Calculated properties

compound & system & theory & remark & result \\
\hline
bare Ru(0001) surface & reaction Ru(chd)(CO)3 → C9H7O3Ru* + H* (by C-H scission; Ru(chd)(CO)3 = tricarbonyl(1,3-cyclohexadiene)ruthenium) at a full inhibitor layer of 3-hexyne (bound by hexyne → C6H9* + ½ H2; 3.2 per nm²), less one molecule per cell,, 1.57 nm² cell & rev-vdW-DF2//r2SCAN+rVV10 & not checked against measurements; a product has no bond to the surface, and might desorb & ΔE$_{rxn}$ (separated reactants → adsorbed products) 0.64 eV \\
the reaction Mo(OH)* + H* → Mo* + H2O* on Mo(111) & - & RPBE//rev-vdW-DF2 & this method puts whole depositions too far uphill & reaction energy at infinite separation of the adsorbed species 1.31 eV \\